Computed values

When B₃GaN₃P (space group P3m1, trigonal) is calculated with HSE06 hybrid DFT, the volume is 9 A^3/atom.
When NbPt₃S₈ (space group P3̄m1, trigonal) is calculated with HSE06+D3(BJ), the volume is 18 A^3/atom.